First-principles data

fcc Rh Σ11 (113)[1$\bar{1}$0] symmetric tilt GB with Ni at the boundary, replacing Rh, 1.19 solute atoms per nm² by LDA (remark: the functionals differ on the solute's moment) => magnetic moment of the Ni solute 0.00 μB
Ni substituting for Al at the Σ5 (310)[001] symmetric tilt grain boundary in CsCl-type RuAl, 3.55 solute atoms per nm² by r²SCAN (remark: the functionals differ on the solute's moment) => magnetic moment of the Ni solute 0.33 μB